- tetragonal Hf$_{3}$ZrO$_{8}$ [I$\bar{4}$2m], in the unit cell of Hf$_{3}$TiO$_{8}$: PBEsol+U computed minimum vertical band gap 4.505 eV
- hexagonal BaH$_{2}$ [P6$_{3}$/mmc]: TPSS computed minimum vertical band gap 3.179 eV